Computed values

dimanganese nitride in #136 by r2SCAN => V_zz at the Mn nucleus 5.46 ×10²¹ V/m², EFG asymmetry parameter η at the Mn site 0.67, magnitude of C_Q(Mn) 43.6 MHz, highest ν_NQR(Mn) 12.2 MHz, V_zz at the N nucleus -0.03 ×10²¹ V/m²
Sr₂PtCmO₆ in #14 by r2SCAN => V_zz at the Sr nucleus -4.48 ×10²¹ V/m², EFG asymmetry parameter η at the Sr site 0.42, magnitude of C_Q(Sr) 33.1 MHz, highest ν_NQR(Sr) 5.43 MHz
La-In-Sn compound La₃InSn₃ in #12 by r2SCAN => V_zz at the In nucleus 5.96 ×10²¹ V/m², EFG asymmetry parameter η at the In site 0.48, magnitude of C_Q(In) 111 MHz, highest ν_NQR(In) 18.2 MHz
KAg₂PSe₃S in #8 by r²SCAN+rVV10 => V_zz at the P nucleus 0.64 ×10²¹ V/m², EFG asymmetry parameter η at the P site 0.36, V_zz at the S nucleus 18.3 ×10²¹ V/m², EFG asymmetry parameter η at the S site 0.50, magnitude of C_Q(S) 30.7 MHz, highest ν_NQR(S) 16.0 MHz
Ba-Ga-Al compound Ba₂GaAl₇ in #115 by r2SCAN => V_zz at the Ba nucleus 2.84 ×10²¹ V/m², EFG asymmetry parameter η at the Ba site 0.29, magnitude of C_Q(Ba) 16.2 MHz, highest ν_NQR(Ba) 8.22 MHz, V_zz at the Ga nucleus -6.55 ×10²¹ V/m², EFG asymmetry parameter η at the Ga site 0.00
Y3SiTe2 in C2/c by r²SCAN+rVV10 => V_zz at the Si nucleus -0.76 ×10²¹ V/m², EFG asymmetry parameter η at the Si site 0.15
NaTl₃Zn₂F₈ (sodium thallium zinc fluoride) in #164 by r2SCAN => V_zz at the Na nucleus -0.92 ×10²¹ V/m², EFG asymmetry parameter η at the Na site 0.00, magnitude of C_Q(Na) 2.30 MHz, highest ν_NQR(Na) 1.15 MHz, V_zz at the Zn nucleus -2.18 ×10²¹ V/m², EFG asymmetry parameter η at the Zn site 0.00
LaRhCN in #129 by r2SCAN => V_zz at the C nucleus -2.00 ×10²¹ V/m², EFG asymmetry parameter η at the C site 0.00, V_zz at the N nucleus 1.15 ×10²¹ V/m², EFG asymmetry parameter η at the N site 0.00, magnitude of C_Q(N) 0.566 MHz, highest ν_NQR(N) 0.425 MHz
K₂ZnGeF₆ in #148 by r2SCAN => V_zz at the F nucleus 7.74 ×10²¹ V/m², EFG asymmetry parameter η at the F site 0.02
Y2Ni8P in Amm2 by r2SCAN => V_zz at the Y nucleus 3.15 ×10²¹ V/m², EFG asymmetry parameter η at the Y site 0.69, V_zz at the P nucleus -0.53 ×10²¹ V/m², EFG asymmetry parameter η at the P site 0.38
sodium aluminum tungstate in #15 by r2SCAN => V_zz at the Na nucleus 0.49 ×10²¹ V/m², EFG asymmetry parameter η at the Na site 0.17, magnitude of C_Q(Na) 1.23 MHz, highest ν_NQR(Na) 0.617 MHz, V_zz at the Al nucleus 0.60 ×10²¹ V/m², EFG asymmetry parameter η at the Al site 0.34
TlBi(CO₃)₂ in #15 by r2SCAN => V_zz at the Tl nucleus -6.19 ×10²¹ V/m², EFG asymmetry parameter η at the Tl site 0.14, V_zz at the Bi nucleus 19.8 ×10²¹ V/m², EFG asymmetry parameter η at the Bi site 0.51, magnitude of C_Q(Bi) 202 MHz, highest ν_NQR(Bi) 33.0 MHz